First-principles data

[PBEsol] AgSbSe in Pnma, (010) surface, 4.3 Å film: E_vac − E_VBM = 5.0 eV